First-principles data

Crystal	Space group	System	Theory	Work function Φ [eV]
Ni6SiAs	Cmcm	(110) surface, no spin	r²SCAN	4.66
Y5BSe4(310) surface	No. 87	-	r²SCAN	2.74